Computed values

At the r²SCAN level, La2BiS(11-20) surface in R-3m, no. 166 (t_film = 10.9 Å) shows a work function of 2.97 eV.